{"formula": "amorphous SiO2 with 4.1 OH per nm²", "case": "reaction O-H* + AlMe2(OiPr) → O-AlMe(OiPr)* + CH4 (AlMe2(OiPr) = isopropoxodimethylaluminium) at a full inhibitor layer of acetic acid (bound by AcOH + OH* → C2H3O2* + H2O; 3.4 per nm²), 1.45 nm² cell", "xc": "r2SCAN+rVV10", "remark": "an unconfirmed saddle; one patch of a glass that a learned potential made; the slab has a lower form", "reacting H-C distance at the transition state [Å]": 1.34, "reacting Al-O distance at the transition state [Å]": 3.13, "reacting O-H distance at the transition state [Å]": 1.30, "reacting Al-C distance at the transition state [Å]": 2.10}